Within DFT-r2SCAN, Ag2V3SeS6 (space group No. 38) is found to have a mean net atomic charge of Ag from Bader analysis of 0.41 e, a mean net atomic charge of V from Bader analysis of 1.46 e, a mean net atomic charge of Se from Bader analysis of -0.17 e and a mean net atomic charge of S from Bader analysis of -0.84 e.